Computed values

According to SevenNet-l3i5 (machine-learned potential), CoNiB (space group Fmmm) has a volume of 8.7 Å³/atom.

At the DFT-HSE06 level, the (110) surface of Cs2PtH3F3 (space group Fmm2) (slab thickness = 6.2 Å) shows an electron affinity of 2.18 eV.

At the rev-vdW-DF2 level, TaSnSe4 (space group P2/m) shows a volume of 25.0 Å³/atom.

Experimentally, Nb (Im-3m) has a mean surface energy of 2.21 J/m² (at melting point, in vacuum, zero creep). At the EAM (force field) level, the (001) surface of Nb (niobium) (slab thickness = 4.9 Å) shows a surface energy of 2.40 J/m2.